Computed values

rev-vdW-DF2//r2SCAN+rVV10 predicts that Mo(CO)6 on the chlorinated monoclinic HfO2 (-111) surface (Cl: 2.3 terminal, 6.9 bridging per nm²) (coverage 0.76 per nm², intact) (remark: not checked against measurements) has a binding energy to the surface (negative if bound) of -0.39 eV. vdW-DF2 predicts that trimethylgallium (TMGa) on clean Au(111) (coverage 0.86 per nm², intact) (remark: the same calculation in r2SCAN+rVV10 missed its lab check; the real surface's reconstruction is left out; at best metastable, as a reacted form is lower in r2SCAN+rVV10) has a binding energy to the surface (negative if bound) of -0.50 eV. r2SCAN+rVV10//rev-vdW-DF2 predicts that MoCl4 adsorbed on Mo(321) with an H precoverage of 10.8 nm⁻² (1.11 nm² cell) (remark: the same calculation in rev-vdW-DF2 missed its lab check on clean surfaces; an adsorbed state may be short-lived; it may split as it lands) has a ΔE_ads (negative for stable adsorption) of -4.88 eV and a change in adsorption energy relative to the clean surface (positive = weaker binding) of 1.33 eV. optB88-vdW//rev-vdW-DF2 gives AlH(CH3)2/Al3Ta(110) (Al termination, CH3 precoverage 8.6 nm⁻²) (1.4 nm² cell) (remark: the same calculation in rev-vdW-DF2 missed its lab check on clean surfaces; an adsorbed state may be short-lived; the layer has a lower arrangement that the search missed) a ΔE_ads (negative for stable adsorption) of -0.62 eV. rev-vdW-DF2//r2SCAN+rVV10 predicts that acetic acid adsorbed on β-Si3N4(0001) with 6.0 Si-H and 6.0 NH per nm² (coverage 0.67 per nm², intact) (remark: not checked against measurements) has a binding energy to the surface (negative if bound) of -0.50 eV. rev-vdW-DF2//r2SCAN+rVV10 gives Hf(NMe2)4 adsorbed on graphite(0001) (coverage 0.77 per nm², intact) (remark: not checked against measurements) a binding energy to the surface (negative if bound) of -0.70 eV. RPBE//rev-vdW-DF2 gives MoO2Br2 adsorbed on Si-terminated Mo3Si(110) precovered with 17.7 Si per nm² (1.35 nm² cell) (remark: the same calculation in rev-vdW-DF2 missed its lab check on clean surfaces; the surface itself rearranges; an adsorbed state may be short-lived; the search may have missed a lower arrangement of the layer) a ΔE_ads (negative for stable adsorption) of -0.73 eV. r2SCAN+rVV10//rev-vdW-DF2 predicts that RuCl4 on C2H5-precovered Ru(0001) (4.9 C2H5/nm²) (1.02 nm² cell) (remark: the same calculation in rev-vdW-DF2 missed its lab check on clean surfaces; the layer rearranges into a higher form than its reference, and a lower one may exist; the layer has a lower arrangement that the search missed; the search may have missed a lower arrangement of the layer; may be bound too weakly, as this method favours another spin) has a ΔE_ads (negative for stable adsorption) of -4.77 eV. ωB97M-V//r2SCAN+rVV10 predicts that CO2 adsorbed at a hydroxylated wurtzite ZnO(0001) surface bearing 5.6 OH in bridging sites per nm² (coverage 0.92 per nm², intact) (remark: not checked against measurements; the slab has an unscreened polarization field; a bond of the surface opens) has a binding energy to the surface (negative if bound) of -1.56 eV. rev-vdW-DF2 predicts that SiH3CH3 adsorbed on Ru/Si-terminated CsCl-type RuSi(110) precovered with 6.2 CO per nm² (0.97 nm² cell) (remark: this method missed its lab check on clean surfaces; it may split as it lands) has a ΔE_ads (negative for stable adsorption) of -1.08 eV and a change in adsorption energy relative to the clean surface (positive = weaker binding) of 0.57 eV. r2SCAN+rVV10//rev-vdW-DF2 predicts that the CH4/Ir(100) adsorption system (remark: the same calculation in rev-vdW-DF2 missed its lab check) has a ΔE_ads (negative for stable adsorption) of -0.20 eV. optB88-vdW//rev-vdW-DF2 predicts that Al(acac)(CH3)2* on Pt(111) (acac: acetylacetonate) (remark: the same calculation in rev-vdW-DF2 missed its lab check; a bond is so stretched that an adsorbate may be little more than its pieces; some starts fell apart, so it may be short-lived) has a ΔE_ads (negative for stable adsorption) of -1.72 eV and a ΔE_form (ref. Al(s), CH4(g), H2O(g), H2(g)) of 2.59 eV. rev-vdW-DF2 predicts that Zn(C2H5)2/Nb(110) (clean surface) (coverage 0.81 per nm², intact) (remark: the same calculation in r2SCAN+rVV10 missed its lab check; at best metastable, as a reacted form is lower in r2SCAN+rVV10) has a binding energy to the surface (negative if bound) of -1.49 eV. RPBE-D3//r2SCAN+rVV10 gives ZrCp(NMe2)3 adsorbed on hydroxylated β-Ga2O3(010), with 5.8 terminal OH and 5.8 bridging OH per nm² (coverage 0.73 per nm², intact) (remark: not checked against measurements) a binding energy to the surface (negative if bound) of -1.14 eV. RPBE//rev-vdW-DF2 predicts that Rh(CH2CHCH2)(CO)2 adsorbed on Al/Rh-terminated RhAl(110) precovered with 7.9 H per nm² (1.01 nm² cell) (remark: the same calculation in rev-vdW-DF2 missed its lab check on clean surfaces) has a ΔE_ads (negative for stable adsorption) of -0.63 eV and a change in adsorption energy relative to the clean surface (positive = weaker binding) of 0.84 eV. rev-vdW-DF2 predicts that Sc(N(CH3)2)3 adsorbed on Al/Sc-terminated Al3Sc(111) precovered with 3.4 CH3CH(CH2)CH3 per nm² (2.03 nm² cell) (remark: this method missed its lab check on clean surfaces) has a ΔE_ads (negative for stable adsorption) of -0.81 eV. optB88-vdW//rev-vdW-DF2 predicts that HCHO adsorbed on the N termination of epsilon-TaN(10-11) (remark: the same calculation in rev-vdW-DF2 missed its lab check) has a ΔE_ads (negative for stable adsorption) of -3.21 eV and a formation energy referenced to gas-phase CH4, H2O and H2 of -0.95 eV. RPBE//rev-vdW-DF2 predicts that TiCl4 adsorbed on Al-terminated γ-TiAl(110) precovered with 17.5 Al per nm² (1.37 nm² cell) (remark: the same calculation in rev-vdW-DF2 missed its lab check on clean surfaces) has a ΔE_ads (negative for stable adsorption) of 0.23 eV and a change in adsorption energy relative to the clean surface (positive = weaker binding) of 1.50 eV. rev-vdW-DF2//r2SCAN+rVV10 predicts that acetylacetone (enol) adsorbed on Ge(100)-(2×1), with one SH and one H on each dimer, and every SH on the same side of the row (coverage 0.78 per nm², intact) (remark: not checked against measurements) has a binding energy to the surface (negative if bound) of -0.50 eV. optB88-vdW//rev-vdW-DF2 gives atomic F adsorbed on Al/Cu-terminated η2-CuAl(001) (axes b < c < a) (remark: the same calculation in rev-vdW-DF2 missed its lab check) a ΔE_ads (negative for stable adsorption) of -5.85 eV and a formation energy w.r.t. HF(g) + H2(g) of -2.06 eV. HSE06-D3//r2SCAN+rVV10 predicts that hexafluoroacetylacetone (enol) adsorbed on GaN(0001), with NH2 on three in four of the top Ga atoms and NH3 on the rest (coverage 0.95 per nm², intact) (remark: not checked against measurements; the slab has an unscreened polarization field; at best metastable, as a reacted form is lower in r2SCAN+rVV10) has a binding energy to the surface (negative if bound) of -0.54 eV. rev-vdW-DF2 predicts that Ni(Me-amd)2 adsorbed on Ni/Si-terminated NiSi(111) precovered with 5.2 Cl per nm² (1.54 nm² cell, Me-amd: N,N'-dimethylacetamidinate) (remark: this method missed its lab check on clean surfaces; the layer rearranges into a higher form than its reference, and a lower one may exist; the search may have missed a lower arrangement of the layer) has a ΔE_ads (negative for stable adsorption) of -3.91 eV and a change in adsorption energy relative to the clean surface (positive = weaker binding) of 0.97 eV. optB88-vdW//rev-vdW-DF2 gives TaBr5/TaSi2(10-12) (Si termination, CH3 precoverage 6.5 nm⁻²) (1.53 nm² cell) (remark: the same calculation in rev-vdW-DF2 missed its lab check on clean surfaces; the surface itself rearranges) a ΔE_ads (negative for stable adsorption) of -0.90 eV. RPBE//rev-vdW-DF2 predicts that SiH2I2 adsorbed on Si-terminated Mo5Si3(110) (remark: the same calculation in rev-vdW-DF2 missed its lab check; some starts fell apart, so it may be short-lived) has a ΔE_ads (negative for stable adsorption) of -0.53 eV and a formation energy referenced to gas-phase HI, SiH4 and H2 of -1.75 eV.